{"compound": "Ba2PdUO6", "space_group": "C2/m", "method": "DFT-r2SCAN", "valence-band separation Ev1 − Ev2 [eV]": 0.12}
{"compound": "In₄RbBr₅", "space_group": "I4/m, tetragonal", "method": "r²SCAN+rVV10", "valence-band separation Ev1 − Ev2 [eV]": 0.37}
{"compound": "Ga₆Ba₂O₁₁", "space_group": "Pnnm, orthorhombic", "method": "DFT-r2SCAN", "valence-band separation Ev1 − Ev2 [eV]": 0.00}
{"compound": "Cu2ZnSnS4", "space_group": "P-42c", "method": "DFT-r2SCAN", "valence-band separation Ev1 − Ev2 [eV]": 0.00}
{"compound": "Sn₃Bi₂S₈", "space_group": "C2/m, monoclinic", "method": "r²SCAN+rVV10", "valence-band separation Ev1 − Ev2 [eV]": 1.05}
{"compound": "C₂₂H₁₂S", "space_group": "P2₁, monoclinic", "method": "r²SCAN+rVV10", "valence-band separation Ev1 − Ev2 [eV]": 0.00}
{"compound": "InYS₂", "space_group": "R3m, rhombohedral", "method": "r²SCAN+rVV10", "valence-band separation Ev1 − Ev2 [eV]": 1.33}
{"compound": "C₁₇H₁₆ClN₃O₂", "space_group": "P1̄, triclinic", "method": "r²SCAN+rVV10", "valence-band separation Ev1 − Ev2 [eV]": 0.03}